Compound & Symmetry & System & Functional & Remark & Result \\
\hline
Ir₃Mo on HfSiO₄ & - & - & r²SCAN & a learned potential made the glass; this method failed a lab check: effective work function on HfO₂ & effective workfunction Φ_eff 4.63 eV \\
AlCr on Al₂O₃ & - & - & r2SCAN with HSE06 band edges & a learned potential made the glass; doubtful & φBp 4.70 eV \\
cubic Ba₃SnO(100)/rhombohedral CaSnO₃(101̄4) Schottky contact & - & - & r2SCAN+rVV10 with HSE06 band edges & this method failed a lab check: a barrier's change between two metals on one substrate & φBn 0.355 eV; φBp 4.45 eV \\
tetragonal Cu₂ZnSiTe₄(001)/tetragonal LaOF(001) stack & - & - & r2SCAN+rVV10 & - & ideal work of separation 0.509 J m⁻²; minimum interfacial distance 2.22 Å; interface dipole Δ -0.356 eV \\
monoclinic CoGe(100)/cubic Au(110) stack & - & - & r2SCAN+rVV10 & - & ideal work of separation 2.51 J m⁻²; minimum interfacial distance 2.49 Å; work function of CoGe minus that of Au -0.393 eV \\
cubic Nb₃Sn(110)/cubic HfO₂(110) stack, fit 2 & - & - & r2SCAN+rVV10 & - & minimum interfacial distance 2.19 Å; interface dipole Δ 1.45 eV \\
Al2 Ge2 Tb1 & P3̄m1 & (101̄1) face & r²SCAN & - & work function φ 3.5 eV \\
hexagonal Be(101̄1)/tetragonal SrCu₂O₂(100) stack & - & - & r2SCAN+rVV10 & - & minimum interfacial distance 1.52 Å; interface dipole Δ 1.27 eV \\